Computed values

| formula | symmetry | system | theory | remark | result |
|---|---|---|---|---|---|
| amorphous phase of CaMgSi2O6 | - | reaction Ca-O + NH3 → Ca-NH2 + H-O of one molecule with one Ca-O bond, at one 2.36 Å bond picked as typical, with the attacked Ca bonded to 6 O, and the leaving O to 1 Si, 1 Mg and 1 Ca at angles of 104° and 129° to the bond | r²SCAN+rVV10 | barely checked against measurements; a learned potential made the glass; other bonds change too; probably about 0.2 eV too low, to judge by coupled cluster on molecules; the search is unsure in glasses with a metal; the attacked bond doesn't fully break | transition-state energy relative to the gas-phase molecule and pristine glass 1.92 eV |
| rhodium silicide (RhSi) | P213 | B20 structure, in shear on (001) along [110], other stresses relaxed | RPBE | not checked against measurements | engineering shear strain at peak shear stress 19.2 % |
| c-indium(III) oxide | - | Mg_In-F_i pair, charge -1, spin 1/2, on the In site with 6 O at a mean 2.18 Å, about C1 symmetry | PBEsol on HSE06 geometries | a lower, rearranged state exists | total net spin on fluorine atoms 0.07 electrons; total net spin on indium atoms -0.01 electrons; total net spin on magnesium atoms 0.00 electrons; total net spin on oxygen atoms 0.94 electrons |
| Cl-doped 2H-MoS2 (P63/mmc) with 1.56% of S sites substituted (5.8×10²⁰ cm⁻³) | - | bulk layered crystal, periodic array of neutral dopants, at the undoped r2SCAN+rVV10 lattice, site symmetry m, no spin-orbit coupling | TASK on r²SCAN+rVV10 geometries | not checked against measurements; another form is close in energy, and other methods may prefer it | VBM shift upon doping, with host-core alignment -0.012 eV; band-unfolding weight of the VBM state 99 %; Cl contribution to the valence band maximum 0.2 %; Ev(minority spin) − Ev(majority spin) 0.019 eV; EC(doped) − EC(undoped) with the host cores aligned -0.011 eV; spectral weight retained by the conduction band edge 76 % |
| thermal ALD of MoSi2 on Si-terminated hexagonal MoSi2(10-11) from MoO2Br2, then Si2H6 | - | doses: 10 Pa for 2 s then 100 Pa for 10 s, with 5 s purges | a mean-field microkinetic model on RPBE//rev-vdW-DF2 (worse than guessing on published processes) | this model missed its lab check; some by-products' volatility is assumed; saturation is unsure, as dense layers rebuild the surface; no growth of MoSi2, with solid SiO2 favoured; that may be false, as this functional puts deposition too far uphill | net Mo deposition per ALD cycle at 100 °C 0.00 atoms/nm²; net Si deposition per ALD cycle at 100 °C 0.00 atoms/nm²; net Mo deposition per ALD cycle at 200 °C 0.00 atoms/nm²; net Si deposition per ALD cycle at 200 °C 0.00 atoms/nm²; net Mo deposition per ALD cycle at 300 °C 0.00 atoms/nm²; net Si deposition per ALD cycle at 300 °C 0.047 atoms/nm² |
| a-InZnO (In:Zn = 5:1) | - | O atom (neighbours Zn at 1.97 Å (which has 4 O), In at 2.23 Å (5 O), In at 2.27 Å (5 O), In at 2.33 Å (6 O); 2.8 Å from the defect) at interstitial H (charge -1; as H on metal; nearest metals In at 1.7 Å, In at 1.8 Å, In at 2.7 Å, Zn at 3.4 Å and Zn at 3.6 Å) | DFT (r2SCAN) | such values missed their lab check; a learned potential made the glass; usually not the lowest form at this charge; the sign means little, as η is near 1 | ¹⁷O quadrupole coupling C_Q (eQV_zz/h) 1.53 MHz; η (EFG) 0.92 |
| ZnO (space group P63mc) with 1.39% Nb occupancy of the Zn sites (5.9×10²⁰ Nb atoms per cm³) | - | periodic array of neutral dopants, at the undoped r2SCAN lattice, site symmetry m, no spin-orbit coupling | LAK on r²SCAN geometries | not checked against measurements; another form is close in energy, and other methods may prefer it | electron Fermi energy (EF − Ec) with the donors replaced by host atoms and their electrons compensated by jellium 1.185 eV |
| HfO2/SiO2 on Si(001) | - | Si atom (bonded to 1 F at 1.60 Å, 1 O at 1.62 Å and 2 Si at 2.33 to 2.34 Å; bonded to the added F; 0.5 Å into the Si from the Si/SiO2 interface at the channel's lower face) at a Si dangling bond (backed by two Si and one O) with added F (charge 0; 0.1 Å into the amorphous SiO2 from the Si/SiO2 interface at the channel's lower face) in a stack | PBEsol ΔSCF on HSE06 geometries | atoms' shifts narrowly missed their lab check; one small model of the interface; the frozen core made Si's shifts 12% too large in test molecules | Si 2p chemical shift relative to the same atom in the absence of the defect 0.77 eV; Si 2p core-level shift in the initial-state approximation, with respect to the same atom in the absence of the defect 0.63 eV; core-hole screening contribution to the Si 2p shift with respect to the same atom in the absence of the defect 0.14 eV |
| aqueous scission of the Si-Si bond in Si(OH)F-Si by HF2⁻ together with NH4⁺ on the edge of a 10-atom silicon cage terminated with H, a cluster model of Si (100) | - | 3 further explicit waters, etchant at 1 mol/L, its parts already together, associative path | ωB97M-V/SMD//B3LYP-D4 | this method missed its lab check | gas-phase electronic energy term in the Gibbs free energy barrier ΔG‡ at 25 °C -18.7 kJ/mol; implicit-solvent correction to the activation free energy at 25 °C -1.0 kJ/mol; vibrational zero-point term in the activation Gibbs energy at T = 25 °C 6.8 kJ/mol; thermal enthalpy component of the free energy barrier at 25 °C -0.3 kJ/mol; −TΔS‡ at 25 °C 55.1 kJ/mol |
| tetragonal (P42/nmc) Hf0.75Zr0.25O2 with Ti on 3.12% of the cation sites | - | stress-free, one quasi-random Hf23Zr8TiO64 cell | DFT (LDA) | not checked against measurements | calculated energy band gap (counting any defect levels) 3.50 eV |
| bare aluminum (111) substrate | - | band of the symmetric N-C stretch of CH3 bonded to N (mixed with the rock of CH3 bonded to N; one mode per cell) at the reacting site after the step SiMe3(NMe2) → SiMe3* + NMe2*, 1.1 nm² cell | DFT (PBEsol) | such values missed their lab check in r2SCAN+rVV10; the product may have lower forms | wave number (harmonic) 963 cm^-1 |
| amorphous In-Ga-Zn-O (In:Ga:Zn = 3:1:1) | - | 14 Zn atoms, defect-free, quenched sample 8 | r²SCAN with semicore states | such values missed their lab check; a learned potential made the glass | mean absolute C_Q(⁶⁷Zn) (all sites) 23.1 MHz; mean absolute ⁶⁷Zn C_Q of the 9 ZnO4 sites 23.4 MHz; mean absolute ⁶⁷Zn C_Q of the 3 ZnO5 sites 14.5 MHz |